First-principles data

Compound, Symmetry, System, Functional, Film refractive index at 233 nm, "k (film, λ = 233 nm)"
K2ZnTe2, Ibam, "gap: HSE06, wavelength: 233, period: 94, width: 28, height: 141", "r²SCAN+rVV10 with the gap of HSE06, with independent particles", 2.80, 1.82